Formula; Space group; System; Functional; Remark; Result
bare Ru(0001) slab; -; "C atom (bonded to H and 2 C, and to Ru of the surface; one of 4 alike) of intact adsorbed RuCp2, coverage 0.99 × 10¹⁴ cm⁻²"; r2SCAN on r2SCAN+rVV10 geometries; partly dissociated, with a bond stretched by over 18%; "Bader charge on C in the ground state -0.15 e; q_Bader(C) with the core hole (hole charge included) -1.17 e; Bader electrons gained by the adsorbate upon core-hole creation (overestimates the charge transfer) 0.89; initial-state C 1s CLS range over like atoms (max − min) 0.08 eV"
the reaction TiCl4* + SiH3* → TiCl3* + SiH3Cl* on Si/Ti-terminated C54-TiSi2(131) (axes a < b < c); -; -; optB88-vdW//rev-vdW-DF2; "the same calculation in rev-vdW-DF2 missed its lab check; the saddle has no imaginary mode on a rigid slab; the barrier may be too low, as DFT didn't follow the whole path"; activation energy E_a (reference: reactants adsorbed separately) 1.28 eV
diffusion of H within the plane of the Σ3 (112)/[1-10] symmetric tilt GB of FCC Al; -; -; RPBE; the same calculation in r2SCAN missed its lab check; "interstitial H migration energy along [1-10] 0.09 eV; interstitial H migration energy along [11-1] 0.26 eV"
InAs (F-43m) with Y on 1.56% of the In sites (2.8×10²⁰ cm⁻³); -; periodic array of neutral dopants, at the undoped r2SCAN+rVV10 lattice, no spin-orbit coupling; LAK on r2SCAN geometries; not checked against measurements; "CB group velocity divided by that of the pristine host, corrected for supercell folding and taken at the level one electron per impurity atom would reach 0.98; fraction of spectral weight remaining in the unfolded conduction band at the one-electron-per-dopant filling level 96 %; Y character of the conduction band at the Fermi level corresponding to one electron per dopant 0.7 %; host CB weight on the substitution site before doping (at E_F for one electron per dopant) 0.9 %"
zinc-blende InP; F-43m, No. 216; interstitial Cl diffusion, path: the lowest for long-range travel, charge -1; DFT-r2SCAN; -; migration energy 0.89 eV
one H2O molecule on free-standing graphene containing a divacancy with 4 N atoms substituted at its rim; -; -; HSE06-D3(BJ) on r2SCAN+rVV10 geometries; "r2SCAN+rVV10 missed its lab check on the few such cases measured; the molecule can also react with the sheet"; physical adsorption energy (negative = energetically favorable) -0.440 eV
third intermediate in the aqueous cleavage of the Si-N bond of SiF3-N(SiH3)2 (a cluster model of silicon nitride) by F⁻; -; "6 further explicit waters, etchant at 1 mol/L, associative path; at this point: adduct"; ωB97M-V/SMD//B3LYP-D4; -; "Wiberg bond index of the Si–N bond to the leaving group 0.38; charge of the central Si in Knizia's intrinsic atomic orbital scheme 1.95 e; leaving-nitrogen IAO charge -1.10 e; WBI of the newly formed Si–O bond 0.58"
Ni(tmeda)Cl2 adsorbed on Al-terminated NiAl(100); -; tmeda: tetramethylethylenediamine; optB88-vdW//rev-vdW-DF2; "the same calculation in rev-vdW-DF2 missed its lab check on binding energies; some starts fell apart, so it may be short-lived"; "harmonic-oscillator adsorption free energy at 10 Pa, 200 °C -3.95 eV; harmonic-oscillator adsorption free energy at 10 Pa, 300 °C -3.67 eV; harmonic-oscillator adsorption free energy at 10 Pa, 400 °C -3.39 eV"
4H-SiC; P6_3mc, No. 186; Nb_Si defect, 4H, Si(k) site, neutral charge state, 1 unpaired electron; DFT-r2SCAN; "rough, as its electronic state depends on the k-points; the force constants are rough"; "smallest eigenvalue of the on-site force-constant matrix of Nb 16.7 eV/Å²; Nb self-force constant in the principal direction of intermediate stiffness 18.4 eV/Å²; on-site force constant of Nb along the stiffest direction 30.7 eV/Å²"
β-Si3N4(0001) with 6.0 NH2 and 6.0 NH per nm²; -; "band of the wag of NH2 bonded to Hf and Si (mixed with the rock of NH2 bonded to Si; twist of NH2 bonded to Hf and Si; the higher in wavenumber of 2 such; one mode per cell) at the reacting site after the step N-HfCl(NH2)2* + NH3 → N-Hf(NH2)3* + HCl (earlier: HfCl4 binds at N-H and loses Cl as HCl, then NH3 replaces the grafted group's Cl with NH2, releasing HCl (twice)), 1.5 nm² cell"; DFT-PBEsol; "such values missed their lab check in r2SCAN+rVV10; the product may have lower forms"; harmonic wavenumber 930 cm^-1
amorphous InGaZnO_x (In/Ga/Zn molar ratio 1/3/6); -; "Zn atom (with a share of the trapped electrons; neighbours O at 1.94, 1.99 and 2.01 Å; nearest metal In at 2.61 Å; 2.53 Å from the defect) at an O vacancy holding one H (charge -1; as H on metal; the missing O was bonded to 1 Ga and 2 Zn; nearest metals Ga at 1.8 Å, Zn at 1.9 Å, Zn at 2.5 Å, Ga at 2.9 Å and Zn at 3.4 Å)"; HSE06 ΔSCF on r2SCAN geometries; "not checked against measurements; a learned potential made the glass; it may ionize in a larger cell; metals trap two of the electrons, and in HSE06 such forms are almost never as stable as charge +1; without the cell's charged background, about 0.2 eV higher per unit of positive charge"; core-electron binding energy shift ΔCEBE of Zn 2p from the Zn mean in the defect-free film -0.33 eV
the aqueous cleavage of the Si-C bond of Si(OH)2F-CH3 (a cluster model of a low-k organosilicate) by HF with H3O⁺; -; 3 further explicit waters, etchant at 1 mol/L, its parts already together, an alternative to the lowest path found, associative path; LC-ωPBE-D3(BJ)/SMD//B3LYP-D4; this method missed its lab check; free energy of activation ΔG_act (25 °C, max. rise from reactants or any prior minimum) 157.2 kJ/mol
a-In-Ga-Zn-O (In:Ga:Zn = 3:2:1) containing an O_i defect; -; E_F at the CBM, referenced to ½O2; DFT-HSE06; "a learned potential made the glass; not checked against measurements, and a related check on crystals missed"; σ(E_f) over sites, q = -2 0.27 eV
hexagonal wurtzite ZnO(0001) surface hydroxylated with 5.6 bridge-bonded OH per nm²; -; reaction O-H* + Zn(acac)2 → O-Zn(acac)* + Hacac (first ligand exchange), slab model with a 1.08 nm² lateral cell; HSE06-D3(BJ)//r2SCAN+rVV10; "r2SCAN+rVV10 missed its lab check on barriers; the polar slab has an unscreened field"; energetic span δE, max(E_j − E_i) with state j after state i, desorption included 1.97 eV
the reaction Si3H8* → SiH3SiHSiH3* + H* on Co/Si-terminated CoSi(100) precovered with 0.6 iPr-dad per nm²; -; 1.56 nm² cell, iPr-dad: 1,4-diisopropyl-1,4-diazabutadiene; r2SCAN+rVV10//rev-vdW-DF2; "the same calculation in rev-vdW-DF2 missed its lab check on clean surfaces' barriers; the slab's lower magnetic state isn't used; the clean surface's value is doubtful; the clean surface's cell may differ in width"; ΔE_TS relative to the clean surface (gas-phase reference for both) -0.02 eV
Ga(C2H5)3 + HBr → Ga(C2H5)2Br + C2H6 (gas-phase protonolysis); -; -; ωB97M-V//ωB97X-D3(BJ); -; "298 K reaction enthalpy -169.4 kJ/mol; ΔG of reaction at 100 °C and 1 bar -170.4 kJ/mol; ΔG of reaction at 200 °C and 1 bar -170.9 kJ/mol; ΔG of reaction at 300 °C and 1 bar -171.3 kJ/mol; ΔG of reaction at 400 °C and 1 bar -171.5 kJ/mol"
hexagonal La2O3; P-3m1, No. 164; F_O–Al_La complex, net charge +1, on the oxygen lattice site with 6 O–La bonds of 2.73 Å; DFT-r2SCAN; -; "atoms-in-molecules (AIM) charge of one oxygen atom 3.5 Å from the defect's center -1.37 e; O Bader charge (mean of 2 atoms, 3.6 Å from defect centre) -1.41 e; La Bader charge (mean of 2 atoms, 4.1 Å from defect centre) 2.10 e; atoms-in-molecules (AIM) charge of one lanthanum atom 4.3 Å from the defect's center 2.11 e; O Bader charge (mean of 2 atoms, 4.3 Å from defect centre) -1.37 e; La Bader charge (mean of 2 atoms, 5.0 Å from defect centre) 2.11 e"
(010) surface of fluorinated β-Ga2O3, 11.6 F atoms/nm²; -; ligand transfer F* + SiCl2(CH3)2 → Cl* + SiFCl(CH3)2, which hands Cl to a top Ga atom (originally bonded to 3 F and 2 O), periodic surface cell, 1.37 nm² in area; HSE06-D3(BJ)//r2SCAN+rVV10; "r2SCAN+rVV10 missed its lab check on barriers; a more strongly bound state lies off this path; the ligand ends on another atom; the surface is metastable, as it has a lower form"; highest overall barrier between any state and a later state, with the desorption step counted 0.38 eV
fluorinated α-Al2O3 (0001) surface with an F coverage of 10.2 nm⁻²; -; reaction Al(OiPr)* + 2 F* → Al vacancy + AlF2(OiPr)(g) at a top Al atom (originally bonded to 3 F and 3 O), with surface reconstruction, 1.37 nm² surface cell; ωB97M-V//r2SCAN+rVV10; "not checked against measurements; the surface has many rebuilt forms, and lower ones may exist"; desorption energy of the etching product 5.84 eV
AlN(10-10) with coadsorbed NH2 and H, one on each first-layer Al and N atom, respectively; -; Zr atom (bonded to 4 Cl, and to 2 N of the surface) of intact adsorbed ZrCl4, coverage 1.08 × 10¹⁴ cm⁻²; r2SCAN ΔSCF on r2SCAN+rVV10 geometries; "its lab check passed, but had no case like this; its calibration, in a metal, may not carry over; less sure for a transition metal in a compound"; binding energy E_b of the zirconium 3d5/2 level with respect to the vacuum level of the surface without adsorbates (calibrated to one measured line) 186.20 eV
the reaction ZrCp2Cl2* + Al(N(CH3)2)2* → ZrCp2Cl* + Al(N(CH3)2)2Cl* on Al-terminated D023-ZrAl3(110); -; -; optB88-vdW//rev-vdW-DF2; the same calculation in rev-vdW-DF2 missed its lab check; activation energy E_a (reference: reactants adsorbed separately) 0.49 eV
initially bare Rh(100), after adsorbing 10.5 N per nm²; -; reaction NH3(g) → N(surface) + 3/2 H2(g), 1.15 nm² cell; RPBE//r2SCAN+rVV10; "r2SCAN+rVV10 missed its lab check; a rebuilt layer, which a real surface needn't reach; r2SCAN+rVV10's magnetism here may be an artefact"; average reaction energy from zero to this coverage 1.15 eV
Si transport along the coincidence interface of Mo(110) with β-Si3N4(0001); -; 15:2 lattice match, 19.5° rotation, strains of 3.6% and 1.5% in Si3N4; RPBE; "the same calculation in r2SCAN missed its lab check; an idealized interface"; "migration energy of the substitutional silicon–molybdenum vacancy complex along [-111] 2.79 eV; migration energy of the substitutional silicon–molybdenum vacancy complex along [1-12] 2.79 eV; migration activation energy E_m of interstitial(cy) Si parallel to [-111] 3.21 eV; migration activation energy E_m of interstitial(cy) Si parallel to [1-12] 3.28 eV"
ordered Hf0.5Zr0.5O2; Pc, No. 7; Ta_Hf–Ga_Hf complex, ordered alloy, lowest-energy configuration for each charge state; DFT-r2SCAN; "its two charges lie on unlike sites or axes; not checked against measurements"; "(-/2-) CTL above the VBM 4.22 eV; pressure coefficient of the (-1/-2) charge transition level with respect to the valence band edge 37 meV/GPa; pressure coefficient of the energy separation from the (-1/-2) level up to the CBM -24 meV/GPa"
bilayer of GaSe-type Ga2SSe (Se-Ga-Ga-S from the bottom) on SnS2 sliding from AbC AccA to AbC BaaB stacking; -; stacking notation starts at the bottom, capitals mark anions, common in-plane lattice imposed on the layers; r2SCAN+rVV10; not checked against measurements; "interlayer binding energy (in AbC AccA stacking) 15.52 meV/Å²; sliding energy barrier per cell from AbC AccA stacking 17.22 meV per unit cell; ΔE_slide/A out of AbC AccA stacking 1.484 meV/Å²; E_barrier for interlayer sliding out of AbC BaaB stacking 10.60 meV per unit cell"
V on Mo's site in amorphous MoN; -; mean over sites; RPBE on r2SCAN geometries; "not checked against measurements; a learned potential made the glass; only 2 sites gave a value; sites were chosen for an easy hop of the host's atom"; "binding energy to a neighboring Mo vacancy (positive = attractive) -0.08 eV; ΔE_a vs Mo self-diffusion, vacancy hop (barrier difference − binding) -0.12 eV"
initially bare Au(100), after adsorbing 17.8 S per nm²; -; removal of one surface atom as Au(g), 1.34 nm² cell; r2SCAN+rVV10; "not checked against measurements; a rebuilt layer, which a real surface needn't reach; an upper bound"; lowest removal energy found among the sites, with any ligands supplied by the surface 4.04 eV
hexagonal V2AlC; P6_3/mmc, No. 194; Zn_C defect; DFT-r2SCAN; not checked against measurements; heat of solution of zinc (references: bulk Zn, diamond-phase carbon) 5.97 eV
the product complex of the gas-phase protolysis ScH2Br + H2 → ScH3 + HBr; -; singlet; PBE0-D3(BJ)//ωB97X-D3(BJ); not checked against measurements; enthalpy change from the free reactants at 298 K 178.0 kJ/mol
hexagonal Ti2AlC; P6_3/mmc, No. 194; MAX phase, shear system (10-10)[-12-10], all other stress components held at zero; DFT-r2SCAN; -; frequency of the softest non-translational phonon mode in a small supercell under 17.5% shear strain (negative values denote imaginary modes) 2.52 THz
bare Pt(111); -; "band of the Pt-O stretch of O bonded to Pt and Ru (mixed with the symmetric Pt-O stretch of O bonded to three Pt; 2 modes per cell) at the reacting site after the step RuO4 → RuO3* + O*, 1.1 nm² cell"; rev-vdW-DF2; the product may have lower forms; average bond length for the stretching mode 2.050 Å
polar orthorhombic (Pca21) ZrO2 with Ca on 6.25% of the cation sites and Mo on 6.25% of the cation sites; -; zero external stress, single Zr28Ca2Mo2O64 SQS cell, concerted ferroelectric switching by O migration across the cation layers via Pbcm; r2SCAN+rVV10; -; "mean anion displacement between the two polarization states, relative to the cations 0.714 Å; path-averaged Z* per anion -2.00 e"